Calculated properties

## amorphous gallium zinc oxide with an atomic Ga:Zn ratio of 1:2, Zn atom (bonded to 4 O; 4.00 Å from the defect) at an O vacancy (charge 0; the missing O was bonded to 1 Ga and 2 Zn; nearest metals Zn at 1.3 Å, Ga at 1.6 Å, Zn at 1.7 Å, Zn at 3.4 Å and Ga at 3.5 Å)
HSE06 on r2SCAN geometries results
remark: such values missed their lab check; a learned potential made the glass
quadrupole coupling C_Q of ⁶⁷Zn: -23.7 MHz

## amorphous multicomponent oxide with In, Ga and Zn cations in a mole ratio of 4:2:3, Zn atom (bonded to 4 O; 3.64 Å from the defect) at an O vacancy (charge 0; the missing O was bonded to 1 In, 1 Ga and 1 Zn; nearest metals Ga at 1.7 Å, Zn at 1.9 Å, In at 2.4 Å, Zn at 3.0 Å and Zn at 3.5 Å)
LAK on r2SCAN geometries results
remark: such values missed their lab check; a learned potential made the glass
quadrupole coupling C_Q of ⁶⁷Zn: 27.1 MHz

## amorphous indium zinc oxide with an atomic In:Zn ratio of 1:2, Zn atom (bonded to 4 O; 3.77 Å from the defect) at an O vacancy (charge +2; the missing O was bonded to 3 Zn; nearest metals Zn at 2.1 Å, Zn at 2.2 Å, Zn at 2.8 Å, Zn at 2.8 Å and Zn at 3.2 Å)
LAK on r2SCAN geometries results
remark: such values missed their lab check; a learned potential made the glass; the sign means little, as η is near 1
quadrupole coupling C_Q of ⁶⁷Zn: 14.0 MHz

## amorphous indium zinc oxide with an atomic In:Zn ratio of 1:5, Zn atom (bonded to 3 O; to 4 O without the defect; 1.70 Å from the defect) at an O vacancy (charge 0; the missing O was bonded to 1 In and 3 Zn; nearest metals Zn at 1.7 Å, Zn at 1.7 Å, Zn at 1.7 Å, In at 2.5 Å and In at 3.4 Å)
LAK on r2SCAN geometries results
remark: such values missed their lab check; a learned potential made the glass
quadrupole coupling C_Q of ⁶⁷Zn: 19.6 MHz

## amorphous multicomponent oxide with In, Ga and Zn cations in a mole ratio of 3:1:2, Zn atom (neighbours O at 1.88, 1.92 and 1.94 Å; H at 1.85 Å; nearest metal Ga at 2.88 Å; 1.85 Å from the defect) at an O vacancy holding one H (charge +1; as H on metal; the missing O was bonded to 1 In and 2 Zn; nearest metals Zn at 1.9 Å, Zn at 2.0 Å, In at 2.1 Å, In at 3.3 Å and Ga at 3.4 Å)
LAK on r2SCAN geometries results
remark: such values missed their lab check; a learned potential made the glass; the sign means little, as η is near 1
quadrupole coupling C_Q of ⁶⁷Zn: 24.1 MHz
field-gradient asymmetry η: 0.89

## amorphous multicomponent oxide with In, Ga and Zn cations in a mole ratio of 1:1:2, Zn atom (bonded to 4 O at 1.94 to 2.03 Å), defect-free quenched configuration #7
r2SCAN results
remark: such values missed their lab check; a learned potential made the glass
quadrupole coupling C_Q of ⁶⁷Zn: 10.1 MHz
field-gradient asymmetry η: 0.84

## amorphous indium zinc oxide with an atomic In:Zn ratio of 2:1, Zn atom (bonded to 5 O; 3.94 Å from the defect) at an O vacancy with one H 4.4 Å away (charge -1; as H on metal; the missing O was bonded to 2 In and 2 Zn; the metals nearest to the vacant site are In at 1.8 Å, In at 2.0 Å, Zn at 2.2 Å, Zn at 3.2 Å and In at 3.5 Å)
LAK on r2SCAN geometries results
remark: such values missed their lab check; a learned potential made the glass; the structure isn't a minimum in HSE06; it may ionize in a larger cell; metals trap two of the electrons, and in HSE06 such forms are almost never as stable as charge +1
quadrupole coupling C_Q of ⁶⁷Zn: -20.0 MHz

## amorphous gallium zinc oxide with an atomic Ga:Zn ratio of 1:5, Zn atom (bonded to 4 O; 2.56 Å from the defect) at an O vacancy holding two H (charge +2; as one H on metal and a hydroxyl; the missing O was bonded to 4 Zn; nearest metals Zn at 1.9 Å, Zn at 1.9 Å, Zn at 2.3 Å, Zn at 2.9 Å and Zn at 3.1 Å)
LAK on r2SCAN geometries results
remark: such values missed their lab check; a learned potential made the glass
quadrupole coupling C_Q of ⁶⁷Zn: 25.4 MHz

## amorphous multicomponent oxide with In, Ga and Zn cations in a mole ratio of 1:3:6, Zn atom (bonded to 4 O; 2.50 Å from the defect) at interstitial H (charge +1; as a hydroxyl; nearest metals Zn at 2.3 Å, Zn at 2.4 Å, Zn at 2.5 Å, Zn at 2.6 Å and In at 2.8 Å)
r2SCAN results
remark: such values missed their lab check; a learned potential made the glass; includes a lasting rearrangement of the glass
quadrupole coupling C_Q of ⁶⁷Zn: -21.2 MHz
field-gradient asymmetry η: 0.41

## amorphous multicomponent oxide with In, Ga and Zn cations in a mole ratio of 1:2:1, Zn atom (bonded to 4 O at 1.92 to 2.09 Å), defect-free quenched configuration #7
r2SCAN results
remark: such values missed their lab check; a learned potential made the glass
quadrupole coupling C_Q of ⁶⁷Zn: -22.5 MHz
field-gradient asymmetry η: 0.69

## amorphous gallium zinc oxide with an atomic Ga:Zn ratio of 2:1, Zn atom (bonded to 4 O; 3.43 Å from the defect) at interstitial H (charge -1; as a hydroxyl; nearest metals Ga at 2.4 Å, Zn at 2.5 Å, Ga at 2.7 Å, Zn at 2.8 Å and Ga at 2.9 Å)
LAK on r2SCAN geometries results
remark: such values missed their lab check; a learned potential made the glass; metals trap two of the electrons; includes a lasting rearrangement of the glass
quadrupole coupling C_Q of ⁶⁷Zn: -18.2 MHz

## amorphous indium zinc oxide with an atomic In:Zn ratio of 1:1, Zn atom (bonded to 4 O at 1.92 to 2.02 Å) (the lower in coupling of 2 such), defect-free quenched configuration #7
r2SCAN results
remark: such values missed their lab check; a learned potential made the glass
quadrupole coupling C_Q of ⁶⁷Zn: 16.8 MHz
field-gradient asymmetry η: 0.48

## a-InGaZnO<sub>4</sub> at a low density of 5.53 g/cm³, Zn atom (bonded to 4 O; 3.30 Å from the defect) at an O vacancy holding two H (charge 0; as two H on metals; the missing O was bonded to 3 In and 1 Ga; nearest metals Ga at 1.9 Å, In at 2.3 Å, In at 2.4 Å, In at 2.8 Å and Zn at 3.3 Å)
HSE06 on r2SCAN geometries results
remark: such values missed their lab check; a learned potential made the glass; includes a lasting rearrangement of the glass
quadrupole coupling C_Q of ⁶⁷Zn: -21.9 MHz

## amorphous multicomponent oxide with In, Ga and Zn cations in a mole ratio of 2:1:3, Zn atom (bonded to 4 O; 2.37 Å from the defect) at interstitial H (charge -1; as a hydroxyl; nearest metals Zn at 2.3 Å, Zn at 2.4 Å, Zn at 2.5 Å, Zn at 2.6 Å and In at 2.8 Å)
r2SCAN results
remark: such values missed their lab check; a learned potential made the glass; metals trap two of the electrons, and in HSE06 such forms are almost never as stable as charge +1; includes a lasting rearrangement of the glass
quadrupole coupling C_Q of ⁶⁷Zn: 25.1 MHz
field-gradient asymmetry η: 0.65

## amorphous multicomponent oxide with In, Ga and Zn cations in a mole ratio of 5:1:3, Zn atom (bonded to 4 O at 1.89 to 2.15 Å), defect-free quenched configuration #6
HSE06 on r2SCAN geometries results
remark: such values missed their lab check; a learned potential made the glass
quadrupole coupling C_Q of ⁶⁷Zn: -25.6 MHz

## amorphous multicomponent oxide with In, Ga and Zn cations in a mole ratio of 3:2:1, Zn atom (bonded to 3 O; to 4 O without the defect; 2.86 Å from the defect) at an O vacancy (charge +2; the missing O was bonded to 1 In, 2 Ga and 1 Zn; nearest metals In at 2.3 Å, Ga at 2.3 Å, Ga at 2.4 Å, Zn at 2.9 Å and Ga at 3.0 Å)
r2SCAN results
remark: such values missed their lab check; a learned potential made the glass
quadrupole coupling C_Q of ⁶⁷Zn: 44.1 MHz
field-gradient asymmetry η: 0.50

## amorphous multicomponent oxide with In, Ga and Zn cations in a mole ratio of 2:1:1, Zn atom (bonded to 4 O; 2.59 Å from the defect) at interstitial H (charge +1; as a hydroxyl; nearest metals Zn at 2.6 Å, In at 2.7 Å, In at 3.0 Å, In at 3.0 Å and In at 3.0 Å)
r2SCAN results
remark: such values missed their lab check; a learned potential made the glass; includes a lasting rearrangement of the glass; the sign means little, as η is near 1
quadrupole coupling C_Q of ⁶⁷Zn: -16.6 MHz
field-gradient asymmetry η: 0.95

## amorphous multicomponent oxide with In, Ga and Zn cations in a mole ratio of 1:3:2, Zn atom (neighbours O at 1.91, 1.93 and 2.02 Å; H at 1.82 Å; nearest metal Zn at 3.00 Å; 1.82 Å from the defect) at interstitial H (charge -1; as H on metal; nearest metals Zn at 1.8 Å, In at 2.0 Å, Zn at 2.0 Å, Ga at 3.1 Å and Zn at 3.6 Å)
HSE06 on r2SCAN geometries results
remark: such values missed their lab check; a learned potential made the glass; usually not the lowest form at this charge; includes a lasting rearrangement of the glass
quadrupole coupling C_Q of ⁶⁷Zn: 22.1 MHz
field-gradient asymmetry η: 0.68

## amorphous indium zinc oxide with an atomic In:Zn ratio of 1:3, Zn atom (bonded to 4 O; 3.95 Å from the defect) at an O vacancy (charge +2; the missing O was bonded to 1 In and 3 Zn; nearest metals Zn at 2.2 Å, Zn at 2.2 Å, In at 2.6 Å, Zn at 2.6 Å and Zn at 3.5 Å)
r2SCAN results
remark: such values missed their lab check; a learned potential made the glass; the sign means little, as η is near 1
quadrupole coupling C_Q of ⁶⁷Zn: 28.4 MHz
field-gradient asymmetry η: 0.96

## amorphous multicomponent oxide with In, Ga and Zn cations in a mole ratio of 4:1:1, Zn atom (bonded to 4 O; 3.39 Å from the defect) at an O vacancy (charge +2; the missing O was bonded to 3 In; nearest metals In at 2.3 Å, In at 2.5 Å, In at 2.8 Å, In at 3.0 Å and In at 3.1 Å)
r2SCAN results
remark: such values missed their lab check; a learned potential made the glass
quadrupole coupling C_Q of ⁶⁷Zn: -25.6 MHz
field-gradient asymmetry η: 0.77

## amorphous gallium zinc oxide with an atomic Ga:Zn ratio of 1:1, Zn atom (bonded to 4 O; 3.49 Å from the defect) at an O vacancy holding one H (charge -1; as H on metal; the missing O was bonded to 2 Ga and 2 Zn; nearest metals Ga at 1.1 Å, Ga at 1.7 Å, Zn at 2.3 Å, Zn at 2.4 Å and Zn at 3.5 Å)
r2SCAN results
remark: such values missed their lab check; a learned potential made the glass; metals trap two of the electrons
quadrupole coupling C_Q of ⁶⁷Zn: 20.2 MHz
field-gradient asymmetry η: 0.59